MoTeSe, two-dimensional (2D) nanosheet; PBEsol; mean distance to the nearest neighbour 2.599 Å; height between the outermost atoms 3.865 Å; lattice constant a 3.318 Å; lattice constant b 5.732 Å; mean distance from the Mo site to its 6 nearest neighbours 2.630 Å
ordered GaSe0.75S0.25 (P3m1, no. 156), +1.8% shear strain between [11-20] and [0001]; PBE+D3(BJ); mean distance to the nearest neighbour 2.443 Å; shortest distance from Ga to its first shell of neighbours 2.392 Å; longest distance from Ga to its first shell of neighbours 2.473 Å
Fe2IrGa (Fm-3m), on the lattice of Fe2CoGa; PBEsol; mean distance to the nearest neighbour 2.451 Å; mean distance from the Ir site to its 8 nearest neighbours 2.451 Å
Sc2In2SeTe5, two-dimensional (2D) nanosheet; PBEsol; mean distance to the nearest neighbour 2.809 Å; height between the outermost atoms 6.872 Å; lattice constant a 4.050 Å; lattice constant b 7.309 Å; mean distance from the Sc site to its 6 nearest neighbours 2.885 Å